Q: What does PBE give for NbC on nitride planes Al·Al·Al·Al·Al·Al·Al·Al·Al·Al·Al·Al on GaN at −1% strain, In in channel plane 5 (remark: planes in order from the GaN)?
A: The 2DEG density is 21.0 10¹²/cm², the mean value of the barrier height is 2.01 eV, the buckling height of the least buckled nitride plane is 0.59 Å, the 2DEG depth z_2DEG is 10.1 Å and the intersubband spacing is 0.921 eV.

Q: What does PBE give for Hf on nitride planes Al·Al·Ga·Al·Al·Ga·Al·Al·Ga·Al·Al on GaN at −1% strain, In in channel plane 2 (remark: planes in order from the GaN)?
A: The 2DEG density is 17.6 10¹²/cm², the mean value of the barrier height is 1.23 eV, the buckling height of the least buckled nitride plane is 0.59 Å, the 2DEG depth z_2DEG is 3.75 Å and the intersubband spacing is 0.917 eV.

Q: What does PBE give for TiN/AlN (11 ML)/GaN at +0% strain with In in plane 5 of the channel (remark: planes in order from the GaN)?
A: The 2DEG density is 24.0 10¹²/cm², the buckling height of the least buckled nitride plane is 0.58 Å and the 2DEG depth z_2DEG is 9.88 Å.